aqueous cleavage of the Sn-O bond of Sn(CH3)(OH)2-OSn(OH)2CH3 (a cluster model of a tin-oxo resist) by water, 3 extra explicit H2O, pure water, hydrolysis reaction by ωB97M-V/SMD//B3LYP-D4 (remark: this method missed its lab check; the metal has fewer neighbors than in many solids, so may react far more easily than its film; the metal may hold too few waters; ωB97M-V's barriers on metals are below measured ones; forms with a further bridge, which can be much lower, were left out) -> gas-phase electronic contribution to ΔG‡ at 25 °C -56.6 kJ/mol, implicit solvation contribution to the free energy barrier at 25 °C 17.6 kJ/mol, ΔZPE‡ at 25 °C 9.7 kJ/mol, thermal enthalpy term ΔH‡_therm of the Gibbs energy of activation at 25 °C -2.6 kJ/mol, entropic contribution (−TΔS‡) to the Gibbs free energy of activation at 25 °C 51.8 kJ/mol
neutral hydrolysis of the Si–O bond of the borosilicate glass model cluster Si(OH)$_3$–OB(OH)$_2$ in water, associative reaction in pure water with 3 more waters included explicitly by ωB97M-V/SMD//B3LYP-D4 (remark: this method missed its lab check) -> gas-phase electronic contribution to ΔG‡ at 25 °C 20.5 kJ/mol, implicit solvation contribution to the free energy barrier at 25 °C -5.3 kJ/mol, ΔZPE‡ at 25 °C 9.6 kJ/mol, thermal enthalpy term ΔH‡_therm of the Gibbs energy of activation at 25 °C -8.0 kJ/mol, entropic contribution (−TΔS‡) to the Gibbs free energy of activation at 25 °C 61.1 kJ/mol
the aqueous cleavage of the Ge-O bond of Ge(OH)3-OH by H3PO4, 3 further explicit waters, etchant at 1 mol/L, associative path by ωB97M-V/SMD//B3LYP-D4 (remark: this method missed its lab check) -> gas-phase electronic contribution to ΔG‡ at 25 °C -118.0 kJ/mol, implicit solvation contribution to the free energy barrier at 25 °C 95.8 kJ/mol, ΔZPE‡ at 25 °C 1.2 kJ/mol, thermal enthalpy term ΔH‡_therm of the Gibbs energy of activation at 25 °C -4.5 kJ/mol, entropic contribution (−TΔS‡) to the Gibbs free energy of activation at 25 °C 64.1 kJ/mol
aqueous cleavage of the Si-O bond of SiF3-OSO2OH (a cluster model of SiO2 in sulfuric acid) by H3PO4, explicit solvation by 3 further H2O, 1 mol dm⁻³ etchant, by an associative mechanism by ωB97M-V/SMD//B3LYP-D4 (remark: this method missed its lab check) -> gas-phase electronic contribution to ΔG‡ at 25 °C 48.8 kJ/mol, implicit solvation contribution to the free energy barrier at 25 °C 4.0 kJ/mol, ΔZPE‡ at 25 °C -12.8 kJ/mol, thermal enthalpy term ΔH‡_therm of the Gibbs energy of activation at 25 °C 2.0 kJ/mol, entropic contribution (−TΔS‡) to the Gibbs free energy of activation at 25 °C -4.7 kJ/mol
breaking of the Al-O bond by NH$_3$(aq) in aluminum silicate modeled as the cluster Al(OH)$_2$(H$_2$O)-OSi(OH)$_3$, 3 additional explicit water molecules, 1 M etchant, pathway in which the metal first binds the incoming group by ωB97M-V/SMD//B3LYP-D4 (remark: this method missed its lab check; the metal has fewer neighbors than in many solids, so may react far more easily than its film; the metal may hold too few waters; ωB97M-V's barriers on metals are below measured ones; forms with a further bridge, which can be much lower, were left out) -> gas-phase electronic contribution to ΔG‡ at 25 °C 67.0 kJ/mol, implicit solvation contribution to the free energy barrier at 25 °C -7.7 kJ/mol, ΔZPE‡ at 25 °C -7.7 kJ/mol, thermal enthalpy term ΔH‡_therm of the Gibbs energy of activation at 25 °C -5.4 kJ/mol, entropic contribution (−TΔS‡) to the Gibbs free energy of activation at 25 °C 11.0 kJ/mol
H3PO4-promoted Si–N hydrolysis of the silicon nitride model cluster Si(OH)3-NHSi(OH)3 in water, 3 further explicit waters, etchant at 1 mol/L, associative path by ωB97M-V/SMD//B3LYP-D4 (remark: this method missed its lab check; ωB97M-V's Si-N barriers are far below those from measured etch rates) -> gas-phase electronic contribution to ΔG‡ at 25 °C -26.0 kJ/mol, implicit solvation contribution to the free energy barrier at 25 °C -14.3 kJ/mol, ΔZPE‡ at 25 °C 20.6 kJ/mol, thermal enthalpy term ΔH‡_therm of the Gibbs energy of activation at 25 °C -6.6 kJ/mol, entropic contribution (−TΔS‡) to the Gibbs free energy of activation at 25 °C 71.4 kJ/mol
HCl-mediated Al–O bond scission in the Al$_2$O$_3$ model cluster AlF$_2$(H$_2$O)-OAl(OH)$_2$(H$_2$O) in water, route starting with metal binding of the new group, in 1 M pre-associated etchant with 3 extra explicit solvent waters by ωB97M-V/SMD//B3LYP-D4 (remark: this method missed its lab check; the metal has fewer neighbors than in many solids, so may react far more easily than its film; the metal may hold too few waters; ωB97M-V's barriers on metals are below measured ones; forms with a further bridge, which can be much lower, were left out) -> gas-phase electronic contribution to ΔG‡ at 25 °C 44.4 kJ/mol, implicit solvation contribution to the free energy barrier at 25 °C -3.9 kJ/mol, ΔZPE‡ at 25 °C 1.5 kJ/mol, thermal enthalpy term ΔH‡_therm of the Gibbs energy of activation at 25 °C -2.1 kJ/mol, entropic contribution (−TΔS‡) to the Gibbs free energy of activation at 25 °C 4.8 kJ/mol
scission of the Si-N bond of Si(NHSiH$_3$)(NH$_2$)$_2$-NHSiH$_3$ (a Si3N4 model cluster) by HF$_2$⁻ in aqueous solution, explicit solvation by 3 further H2O, 1 mol dm⁻³ etchant, by an associative mechanism by ωB97M-V/SMD//B3LYP-D4 (remark: this method missed its lab check; probably overstates the barrier, as another protonated group would leave first; ωB97M-V's Si-N barriers are far below those from measured etch rates) -> gas-phase electronic contribution to ΔG‡ at 25 °C 67.2 kJ/mol, implicit solvation contribution to the free energy barrier at 25 °C 14.4 kJ/mol, ΔZPE‡ at 25 °C -16.2 kJ/mol, thermal enthalpy term ΔH‡_therm of the Gibbs energy of activation at 25 °C -0.7 kJ/mol, entropic contribution (−TΔS‡) to the Gibbs free energy of activation at 25 °C 1.4 kJ/mol
reaction of the OH⁻ anion with Ga(OH)$_2$(H$_2$O)–AsH$_2$ (model compound for GaAs) that cleaves the Ga–As linkage in water, 4 additional explicit water molecules, 1 M etchant, hydrolysis by ωB97M-V/SMD//B3LYP-D4 (remark: this method missed its lab check; rough, as its top isn't a saddle; the metal has fewer neighbors than in many solids, so may react far more easily than its film; the metal may hold too few waters; ωB97M-V's barriers on metals are below measured ones) -> gas-phase electronic contribution to ΔG‡ at 25 °C 133.4 kJ/mol, implicit solvation contribution to the free energy barrier at 25 °C -35.6 kJ/mol, ΔZPE‡ at 25 °C -9.8 kJ/mol, thermal enthalpy term ΔH‡_therm of the Gibbs energy of activation at 25 °C 1.9 kJ/mol, entropic contribution (−TΔS‡) to the Gibbs free energy of activation at 25 °C -7.5 kJ/mol
aqueous cleavage of the Si-O bond of Si(CH=CH2)(OH)2-OSiH3 (a cluster model of a low-k film or a silane's monolayer) by OH⁻, explicit solvation by 3 further H2O, 1 mol dm⁻³ etchant, by an associative mechanism by ωB97M-V/SMD//B3LYP-D4 (remark: this method missed its lab check) -> gas-phase electronic contribution to ΔG‡ at 25 °C 44.5 kJ/mol, implicit solvation contribution to the free energy barrier at 25 °C 7.3 kJ/mol, ΔZPE‡ at 25 °C -1.6 kJ/mol, thermal enthalpy term ΔH‡_therm of the Gibbs energy of activation at 25 °C -2.4 kJ/mol, entropic contribution (−TΔS‡) to the Gibbs free energy of activation at 25 °C 6.3 kJ/mol
the aqueous cleavage of the Si-O bond of Si(OSiH3)2(CH3)-OSiH3 (a cluster model of a low-k organosilicate) by water, 3 further explicit waters, in pure water, associative path by ωB97M-V/SMD//B3LYP-D4 (remark: this method missed its lab check) -> gas-phase electronic contribution to ΔG‡ at 25 °C 94.8 kJ/mol, implicit solvation contribution to the free energy barrier at 25 °C -39.9 kJ/mol, ΔZPE‡ at 25 °C 3.4 kJ/mol, thermal enthalpy term ΔH‡_therm of the Gibbs energy of activation at 25 °C -7.2 kJ/mol, entropic contribution (−TΔS‡) to the Gibbs free energy of activation at 25 °C 62.3 kJ/mol
the aqueous cleavage of the Si-O bond of Si(OSiH3)(OH)2-OH (a cluster model of SiO2) by HF2⁻, 3 further explicit waters, etchant at 1 mol/L, associative path by ωB97M-V/SMD//B3LYP-D4 (remark: this method missed its lab check) -> gas-phase electronic contribution to ΔG‡ at 25 °C -96.9 kJ/mol, implicit solvation contribution to the free energy barrier at 25 °C 74.8 kJ/mol, ΔZPE‡ at 25 °C 10.3 kJ/mol, thermal enthalpy term ΔH‡_therm of the Gibbs energy of activation at 25 °C -3.6 kJ/mol, entropic contribution (−TΔS‡) to the Gibbs free energy of activation at 25 °C 61.6 kJ/mol
aqueous cleavage of the Si-O bond of SiH-O at a corner of the cage Si4O6, whose other corners bear H (a cluster model of hydrogen silsesquioxane) by HF, explicit solvation by 3 further H2O, 1 mol dm⁻³ etchant, by an associative mechanism by ωB97M-V/SMD//B3LYP-D4 (remark: this method missed its lab check) -> gas-phase electronic contribution to ΔG‡ at 25 °C -10.2 kJ/mol, implicit solvation contribution to the free energy barrier at 25 °C -3.2 kJ/mol, ΔZPE‡ at 25 °C 1.5 kJ/mol, thermal enthalpy term ΔH‡_therm of the Gibbs energy of activation at 25 °C 1.2 kJ/mol, entropic contribution (−TΔS‡) to the Gibbs free energy of activation at 25 °C 49.5 kJ/mol
reaction of the OH⁻ anion with Al(OH)F(H$_2$O)–OAl(OH)$_2$(H$_2$O) (model compound for Al$_2$O$_3$) that cleaves the Al–O linkage in water, 3 additional explicit water molecules, 1 M etchant, hydrolysis by ωB97M-V/SMD//B3LYP-D4 (remark: this method missed its lab check; the metal has fewer neighbors than in many solids, so may react far more easily than its film; the metal may hold too few waters; ωB97M-V's barriers on metals are below measured ones; forms with a further bridge, which can be much lower, were left out) -> gas-phase electronic contribution to ΔG‡ at 25 °C 45.7 kJ/mol, implicit solvation contribution to the free energy barrier at 25 °C -14.7 kJ/mol, ΔZPE‡ at 25 °C -3.0 kJ/mol, thermal enthalpy term ΔH‡_therm of the Gibbs energy of activation at 25 °C -2.5 kJ/mol, entropic contribution (−TΔS‡) to the Gibbs free energy of activation at 25 °C 5.6 kJ/mol
the aqueous cleavage of the Si-N bond of Si(NHSiH3)2F-NHSiH3 (a cluster model of silicon nitride) by water (helped by HF), 3 further explicit waters, etchant at 1 mol/L, associative path by ωB97M-V/SMD//B3LYP-D4 (remark: this method missed its lab check; ωB97M-V's Si-N barriers are far below those from measured etch rates) -> gas-phase electronic contribution to ΔG‡ at 25 °C 99.9 kJ/mol, implicit solvation contribution to the free energy barrier at 25 °C -16.6 kJ/mol, ΔZPE‡ at 25 °C -20.7 kJ/mol, thermal enthalpy term ΔH‡_therm of the Gibbs energy of activation at 25 °C -2.6 kJ/mol, entropic contribution (−TΔS‡) to the Gibbs free energy of activation at 25 °C 4.7 kJ/mol
aqueous cleavage of the Ti-N bond of Ti(NH2)3-NHTi(NH2)3 (a cluster model of a nitrogen-rich nitride of Ti) by F⁻, 3 additional explicit water molecules, 1 M etchant, pathway in which the metal first binds the incoming group by ωB97M-V/SMD//B3LYP-D4 (remark: this method missed its lab check; rough, as its top isn't a saddle; the metal has fewer neighbors than in many solids, so may react far more easily than its film; the metal may hold too few waters; ωB97M-V's barriers on metals are below measured ones; forms with a further bridge, which can be much lower, were left out) -> gas-phase electronic contribution to ΔG‡ at 25 °C 8.2 kJ/mol, implicit solvation contribution to the free energy barrier at 25 °C 33.9 kJ/mol, ΔZPE‡ at 25 °C -5.6 kJ/mol, thermal enthalpy term ΔH‡_therm of the Gibbs energy of activation at 25 °C -1.4 kJ/mol, entropic contribution (−TΔS‡) to the Gibbs free energy of activation at 25 °C 2.8 kJ/mol